First-principles data

formula & symmetry & case & theory & result \\
\hline
rock-salt InSb & - & +1.5% equibiaxial strain in (001), other strain components zero & GGA-PBEsol & N(E) within ~0.2 eV of E$_F$ 0.640 states/eV per atom; average electron speed at the Fermi level 9.936 10⁵ m/s; strain energy 5.179 meV/atom; half-trace of the in-plane stress tensor (compression negative) 1.889 GPa \\
Ni$_2$CoSi$_6$ & I4/mmm, No. 139 & - & r2SCAN+rVV10 & N(E) within ~0.2 eV of E$_F$ 0.136 states/eV per atom \\